DFT results

| Formula | Symmetry | Case | Functional | Substitutional energy [eV] |
|---|---|---|---|---|
| Ag2 Zn7 | P-31m, no. 162 | Cd atom occupying an Ag lattice site, 1 in 6 | r2SCAN meta-GGA | 0.43 |